Simulation summary

crystal	symmetry	case	theory	remark	result
gas-phase abstraction channel Cu(iPr-amd) + O → Cu(CH$_{3}$CH(CH$_{3}$)NC(CH$_{2}$)NCH(CH$_{3}$)CH$_{3}$) + OH	-	iPr-amd: N,N'-diisopropylacetamidinate	r2SCAN-D4//ωB97X-D3(BJ)	the same calculation in ωB97M-V missed its lab check on activation energies; the saddle lies below the separated products	activation enthalpy ΔH‡ at 298 K for the triplet pathway from isolated reactants -215.8 kJ/mol
reconstructed clean β-Ga$_{2}$O$_{3}$(010)	-	recoil ejection of O from the surface, kick 25° from the outward normal at a random open azimuth to the outermost O, which has 2 O-Ga bonds to the surface, 1.37 nm² cell at 0 K	PBEsol on r2SCAN geometries	not checked against measurements	frozen-geometry removal energy E$_{rem}$ of neutral O 6.65 eV
clean MgO(100)	-	C atom (in C5HF6O2; bonded to H and 2 C) of reacted hexafluoroacetylacetone (enol) (split into C5HF6O2 (on Mg) and H (on O)), adsorbed at a surface density of 0.71 × 10¹⁴ per cm²	r2SCAN+rVV10	other products may be lower	d(C–H) 1.08 angstrom; C–C bond length 1.41 angstrom; perpendicular height above the outermost heavy atom of the adsorbate-free substrate 2.7 angstrom
reaction Ti(N(CH3)2)3Cp(g) + 2 SiH4(g) → TiSi2(s) + C2H4(g) + 3 HCN(g) + 6 CH4(g)	-	-	r2SCAN+rVV10//rev-vdW-DF2	this method missed its lab check, putting depositions too far uphill	reaction energy (electronic) 0.67 eV; Gibbs free energy of reaction at 200 °C and 1 bar partial pressure of each gas -4.28 eV; Gibbs free energy of reaction at 300 °C and 1 bar partial pressure of each gas -5.30 eV; Gibbs free energy of reaction at 400 °C and 1 bar partial pressure of each gas -6.30 eV
P_In near the interface of pseudomorphic In$_{0.5}$Ga$_{0.5}$As on InP(001)	-	depth 6.8 Å in InP from interface 1, 4 P nearest neighbours	HSE06	one site in one model	net magnetic moment (spin only) in charge state 0 0.00 μB; length of the shortest bond formed by the P atom, with P, in the 0 charge state 2.278 angstrom; IAO atomic charge of P for the defect in charge state 0 0.17 e
a-In–Ga–Zn–O with cation ratio In:Ga:Zn = 1:3:6	-	O atom (bonded to 1 In and 2 Zn; 3.72 Å from the defect) at an O vacancy with one H 2.4 Å away (charge -1; as H on metal; the missing O was bonded to 2 In, 1 Ga and 1 Zn; the metals nearest to the vacant site are In at 1.7 Å, Ga at 1.9 Å, Zn at 2.3 Å, In at 2.6 Å and Zn at 3.4 Å)	r2SCAN	not checked against measurements; a learned potential made the glass; it may ionize in a larger cell; metals trap two of the electrons, and in HSE06 such forms are almost never as stable as charge +1; without the cell's charged background, about 0.2 eV higher per unit of positive charge; with the core hole its sign may differ	initial-state O 1s binding energy relative to the average for oxygen in the defect-free film -0.28 eV; defect-induced initial-state shift in the O 1s binding energy of the same atom 0.16 eV
3C-SiC	-	$\mathrm{Pb_{C}}$, q = +3, S = 3/2, without phonon–carrier scattering, n$_{def}$ = 1×10²⁰ cm⁻³	PBEsol (partly with r2SCAN force constants) + T-matrix and Boltzmann transport	the same calculation in r2SCAN missed its lab check on dopants that give free carriers; the defect's scattering is probably a little low; leaves out scattering by the defect's spin or reorientation; from a small supercell, whose images affect the defect strongly	mean phonon-defect scattering rate at 2 THz (force-constant perturbation only) 0.34 ns⁻¹; mean phonon-defect scattering rate at 3 THz (force-constant perturbation only) 1.9 ns⁻¹; mean phonon-defect scattering rate at 4 THz (force-constant perturbation only) 7.7 ns⁻¹; mean phonon-defect scattering rate at 6 THz (force-constant perturbation only) 230 ns⁻¹; mean phonon-defect scattering rate at 8 THz (force-constant perturbation only) 170 ns⁻¹; mean phonon-defect scattering rate at 12 THz (force-constant perturbation only) 150 ns⁻¹
breaking of the Si-O bond in Si(OH)$_{3}$-OB(OH)$_{3}$⁻ (a model cluster for borosilicate glass) by H$_{2}$PO$_{4}$⁻ in aqueous solution	-	3 extra explicit H2O, [etchant] = 1 M, associative pathway	ωB97M-V/C-PCM//B3LYP-D4	this method missed its lab check; continuum solvation is poor at so high a charge	ΔG‡ at 25 °C (maximum rise in G from the reactants or any prior minimum) 59.3 kJ/mol; log10 k (Eyring, per bond, k in s⁻¹, 25 °C, 1 M etchant) 2.4
Si	-	$\mathrm{Se_{Si}}$–$\mathrm{Sn_{Si}}$ center, most stable geometry for each charge state	DD-r2SCAN	-	transition level ε(1+/0) measured from the VBM 0.87 eV; pressure coefficient of the (+1/0) transition level relative to the valence band maximum -9 meV/GPa; pressure coefficient of the depth of the (+1/0) charge transition level below the conduction band edge -8 meV/GPa
a-In–Ga–Zn–O with cation ratio In:Ga:Zn = 2:3:1	-	In atom (bonded to 5 O; 3.43 Å from the defect) at interstitial H (charge -1; as a hydroxyl; nearest metals Ga at 2.5 Å, In at 2.7 Å, In at 2.8 Å, In at 3.0 Å and Ga at 3.0 Å)	HSE06 on r2SCAN geometries	such values missed their lab check, which had only other elements; a learned potential made the glass; it may ionize in a larger cell; metals trap two of the electrons, and in HSE06 such forms are almost never as stable as charge +1	C_Q(¹¹⁵In) -219 MHz
reaction Ir(EtCp)(CO)2* → Ir(CO)2* + (EtCp)* on Ir(111) precovered with 5.6 NH per nm²	-	cell cross-section 1.61 nm^2	harmonic transition-state theory on optB88-vdW//rev-vdW-DF2	the same calculation in rev-vdW-DF2 missed its lab check on clean surfaces' barriers; the layer has a lower arrangement that the search missed; the barrier may be too high, as the path starts above the reactants' lowest state; the layer rearranges into a higher form than its reference, and a lower one may exist; the search may have missed a lower arrangement of the layer; no saddle, and the path may rise further; may be too fast, as any rise to the separated fragments isn't counted	log10(reaction probability per collision from the gas) at 300 °C, site blocking by the layer ignored 0.0
product adduct in the gas-phase ligand-exchange reaction of ZrH$_{2}$F$_{2}$ with SiH$_{4}$ to give ZrH$_{3}$F and SiH$_{3}$F	-	spin singlet	PW6B95-D3(BJ)//ωB97X-D3(BJ)	not checked against measurements	H$_{rel}$ (298 K, separated reactants as zero) 72.7 kJ/mol
amorphous In-Ga-Zn oxide (In:Ga:Zn = 1:2:1)	-	O atom (bonded to 1 In and 2 Ga; 2.45 Å from the defect) at an O vacancy (charge 0; the missing O was bonded to 1 In and 2 Ga; nearest metals Ga at 1.6 Å, In at 1.9 Å, Ga at 2.4 Å, Zn at 2.8 Å and In at 3.6 Å)	LAK on r2SCAN geometries	such values missed their lab check; a learned potential made the glass	electric quadrupole coupling constant C_Q of the O-17 nucleus 6.03 MHz
SiO$_{2}$/Si$_{3}$N$_{4}$ stack	-	Si atom (bonded to 4 N at 1.79 to 1.88 Å and 1 Si at 2.40 Å; bonded to the added Si; 6.2 Å into the amorphous Si3N4 from the other interface) at interstitial Si (charge 0; 6.6 Å into the amorphous Si3N4 from the interface) in a stack	HSE06 ΔSCF	atoms' shifts narrowly missed their lab check; one small model of the interface; includes a wider rearrangement of the stack; a bond of the stack has broken; the frozen core made Si's shifts 12% too large in test molecules	Si 2p XPS peak shift toward higher binding energy from the average position inside the amorphous Si$_{3}$N$_{4}$ before the defect is introduced -0.76 eV
uncovered (111) face of Y$_{2}$O$_{3}$ in its bixbyite form	-	surface O atom (bonded to 3 Y, and to Mo of the adsorbate; 0.4 Å above the adsorbate-free surface's top heavy atom) beside reacted MoF6 (split into F5Mo (on O and Y) and F (on Y)), adsorbed at a surface density of 0.52 × 10¹⁴ per cm²	PBEsol ΔSCF on r2SCAN+rVV10 geometries	its lab check passed, but had no case like this; other products may be lower; less sure, as electrons probably drifted into a level that the hole pulls down	binding energy E$_{b}$ of the oxygen 1s level with respect to the vacuum level of the surface without adsorbates (calibrated to one measured line) 536.50 eV; O 1s CLS relative to the substrate component 2.46 eV
bilayer of α-In2Se3-type Al2Se3 (fourfold side down) in AbBcA CaAbC stacking	-	anion positions in capital letters, lowest atomic plane first	rev-vdW-DF2 with spin-orbit coupling	not checked against measurements; rough, as the gap is nearly or fully closed	valence-band maximum (VBM) at Γ vs. vacuum above the slab -6.570 eV; layer 1 contribution to the VBM (layers counted from the bottom) 0.00 %; layer 2 contribution to the VBM (layers counted from the bottom) 100 %; conduction band edge at M with respect to the vacuum level above the slab -6.517 eV; layer-resolved CBM weight (layer 1, numbered bottom to top) 99 %; layer-resolved CBM weight (layer 2, numbered bottom to top) 1 %
hexagonal WC	P$\bar{6}$m2, hexagonal	vanadium diffusion by exchange with a vacancy, on the W sublattice, in a pair with one W vacancy	RPBE on r2SCAN geometries	the same calculation in r2SCAN missed its lab check	Q at fixed vacancy concentration 3.43 eV
wurtzite ZnO	P63mc	Cu on Zn's site next to N on O's site, charge -1, spin 1/2, about C3v symmetry, nucleus: Zn with 4 O at 1.95 to 1.98 Å, 3.25 Å from the atom with the most spin, mean of 3 alike	PBEsol on HSE06 geometries	the isotropic part lacks core polarization	⁶⁷Zn Fermi contact parameter a 2.69 MHz; ⁶⁷Zn anisotropic hyperfine constant b (A∥ = a + 2b) 0.61 MHz
NH$_{2}$/NH-terminated β-Si$_{3}$N$_{4}$(10$\bar{1}$0) (4.5 NH$_{2}$ nm⁻², 4.5 NH nm⁻²)	-	band of the bend of NH bonded to Hf and Si (one mode per cell) at the reacting site after the step N-H* + Hf(NMe2)4 → N-Hf(NMe2)3* + HNMe2, supercell cross-section 1.3 nm²	PBEsol	such values missed their lab check in r2SCAN+rVV10; the product may have lower forms	harmonic frequency ω 996 1/cm
a-Ga-Zn-O (cation ratio Ga:Zn = 2:1)	-	Zn atom (with a share of the trapped electrons; neighbours O at 1.99, 2.02 and 2.26 Å; nearest metal Ga at 2.41 Å; 2.09 Å from the defect) at an O vacancy (charge 0; the missing O was bonded to 2 Ga and 2 Zn; nearest metals Zn at 2.1 Å, Ga at 2.2 Å, Ga at 2.2 Å, Zn at 2.3 Å and Ga at 3.5 Å)	r2SCAN	a learned potential made the glass	s-electron gain inside the atomic sphere vs. the same atom with no defect 0.12
hexagonal Ta$_{5}$N$_{6}$	P6$_{3}$/mcm, hexagonal	$\mathrm{Ni_{N}}$	PBEsol on r2SCAN geometries	not checked against measurements	heat of solution of nickel (references: bulk Ni, N$_{2}$) 3.21 eV
tetragonal (P42/nmc) ZrO$_{2}$:Nd with Nd at a cation-site fraction of 6.25% and compensating V_O at an O-site fraction of 1.56%	-	epitaxially strained to the (111) plane of the polar phase at 0% biaxial strain, in its own lowest-energy orientation, single Zr$_{30}$Nd$_{2}$O$_{63}$ SQS	r2SCAN+rVV10	this method missed its lab check; the tetragonal cell is distorted, and is tetragonal only on average	energy above the polar Pca2_1 film 0.0 meV per formula unit
perovskite SrZrO3 with 2 Y for Zr and 1 O vacancy in 8 formula units	-	lowest arrangement found, stress-free, space group Pm, pseudocubic axes a ≤ b ≤ c, single domain at 0 K and fixed strain	r2SCAN+rVV10 with PBEsol's Born charges and ε∞	this method missed its lab check; the cell is polar, so this may be a frozen ferroelectric's response	mean static dielectric constant ε$_{0}$ 31.7; total (electronic + ionic) dielectric constant along a 38.5; static dielectric tensor component ε$_{bb}$ 28.0; c-axis static κ 28.6
the reaction C2H2* → CHC* + H* on Sc/Si-terminated ScSi(010) (axes c < a < b)	-	-	harmonic transition-state theory on optB88-vdW//rev-vdW-DF2	the same calculation in rev-vdW-DF2 missed its lab check on barriers	log10 k$_{fwd}$ (s⁻¹) at 200 °C 5.9; log10 k$_{fwd}$ (s⁻¹) at 300 °C 7.3; log10 k$_{fwd}$ (s⁻¹) at 400 °C 8.3; log₁₀(k_−1/s⁻¹), reverse step, per site with θ = 1 for each reacting adsorbate, T = 300 °C 5.8; log10 of the reaction probability per gas-surface collision at 300 °C 0.0
zincblende ZnS	-	$\mathrm{Na_{Zn}}$–$\mathrm{H_{i}}$ center, charge 0, atom: Zn with 4 S at 2.28 to 2.40 Å and 1 Na at 2.84 Å, 2.8 Å from the defect	r2SCAN ΔSCF	such values missed their lab check, which had only other elements	ΔE$_{B}$(Zn 2p) relative to the perfect crystal 0.03 eV; initial-state Zn 2p binding-energy shift with respect to the pristine crystal 0.05 eV; screening contribution to the Zn 2p binding-energy shift with respect to the pristine crystal -0.02 eV
Ru(10$\bar{1}$0) with a terrace Cl coverage of 1.1 nm⁻²	-	etch step *RuCl + *Cl → RuCl2(g) (the Ru is an adatom, and takes Cl from the terrace), 0.92 nm^2 surface supercell	r2SCAN+rVV10	not checked against measurements; r2SCAN+rVV10's magnetism here may be an artefact; the open-shell product is less sure	overall reaction energy to the desorbed products 6.02 eV; desorption energy of the volatile product 5.73 eV; product desorption energy, starting from its lowest-energy adsorption mode found 6.07 eV
cubic Dy$_{2}$O$_{3}$	-	$\mathrm{Pt_{i}}$	r2SCAN with HSE06 band edges	a further charge may be stable; a lower state may be missing	highest stable charge state 4 e; lower limit of the stable charge states -2 e
a-Ga-Zn-O (cation ratio Ga:Zn = 5:1)	-	O atom (bonded to 3 Ga; 2.45 Å from the defect) at an O vacancy with one H 4.0 Å away (charge +1; as H on metal; the missing O was bonded to 3 Ga; the metals nearest to the vacant site are Ga at 1.7 Å, Ga at 2.1 Å, Ga at 2.4 Å, Ga at 3.0 Å and Ga at 3.4 Å)	HSE06 on r2SCAN geometries	such values missed their lab check; a learned potential made the glass; includes a lasting rearrangement of the glass	electric quadrupole coupling constant C_Q of the O-17 nucleus 5.19 MHz
W(NtBu)2(NMe2)2 adsorbed on bare Si0.5Ge0.5(100), with buckled dimers (p(2×2))	-	intact molecule, surface coverage 0.41 nm^-2	rev-vdW-DF2//r2SCAN+rVV10	the same calculation in r2SCAN+rVV10 missed its lab check; partly dissociated, with a bond stretched by over 18%; one random arrangement of the alloy	adsorption energy (negative if bound) -2.67 eV
the reaction Mo(CH2CHCH2)4* → Mo(CH2CHCH2)3* + CH2CHCH2* on Mo(110) precovered with 11.4 H per nm²	-	1.75 nm² cell	rev-vdW-DF2	this method missed its lab check on clean surfaces' barriers	barrier height from the adsorbed reactant to the transition state 1.13 eV; transition-state energy relative to that on the clean surface, both referenced to the gas phase 1.34 eV
a-In-Zn-O (cation ratio In:Zn = 1:3)	-	O atom (neighbours Zn at 1.94 Å (which has 4 O), Zn at 1.96 Å (4 O), In at 2.10 Å (5 O), Zn at 2.15 Å (4 O)), no defects, quench #6, broadening = 1 eV, energy calibrated to expt. ZnO peak	LAK with a full core hole on r2SCAN geometries	not checked against measurements; a learned potential made the glass	O K-edge absorption intensity at the top of peak 1 of 4 (as a cross section) 1.04 Mb; O K-edge absorption cross section at the 2nd of 4 peaks 0.89 Mb; peak absorption cross section σ$_{peak}$ at the oxygen K edge (3rd peak out of 4) 0.48 Mb; O K-edge XAS peak cross-section (peak 4 of 4) 0.37 Mb
surface reaction Ta(CH$_{3}$O)$_{4}$(NH$_{2}$)(a) → Ta(CH$_{3}$O)$_{4}$(NH)(a) + H(a) on the N termination of ε-TaN(10$\bar{1}$1)	-	-	harmonic transition-state theory on r2SCAN+rVV10//rev-vdW-DF2	the same calculation in rev-vdW-DF2 missed its lab check on barriers	log₁₀(k_−1/s⁻¹), reverse step, per site with θ = 1 for each reacting adsorbate, T = 300 °C -5.5